Computed values

Q: What does PBE give for B2Ru5Ta3 [P4/mbm]?
A: The mean density of states in a window of roughly ±0.4 eV centred on EF is 0.248 states/eV per atom.

Q: What does LDA give for Fe5Ni3 [C222] (under +2% of biaxial strain in the (001) plane ({110} on the underlying cubic axes))?
A: The mean density of states in a window of roughly ±0.4 eV centred on EF is 1.171 states/eV per atom, the electron spin polarization in an energy window around EF is -33.21 % and the largest atomic spin magnetic moment is 2.554 μB.

Q: What does PBE give for a N_C center (site 5 of 6) in C6Si3TaTi2 [P3m1] (16.7% N) (remark: doubtful)?
A: The mean density of states in a window of roughly ±0.4 eV centred on EF is 0.191 states/eV per atom.

Task: estimate the PBEsol result for a Co_Ni× center (site 2 of 2) in CoNi3Si8 [Pmmm] (24-atom cell).
Answer: mean density of states in a window of roughly ±0.4 eV centred on EF 0.177 states/eV per atom

Task: estimate the PBEsol result for Hg substituting for Al in MgAlB4 [Immm] (1 in 4).
Answer: mean density of states in a window of roughly ±0.4 eV centred on EF 0.173 states/eV per atom

Q: What does PBE give for Pd substituting for Cu in CuCo2BiO4 [P-1] (1 in 4) (remark: doubtful)?
A: The mean density of states in a window of roughly ±0.4 eV centred on EF is 0.326 states/eV per atom.

Q: What does PBE give for a F_i× center in Ca3Cl2Cu2O4 [I4/mmm] (44-atom cell)?
A: The mean density of states in a window of roughly ±0.4 eV centred on EF is 0.161 states/eV per atom.

Q: What does r2SCAN give for CGeSi2 [P6_3mc]?
A: The mean density of states in a window of roughly ±0.4 eV centred on EF is 0.166 states/eV per atom.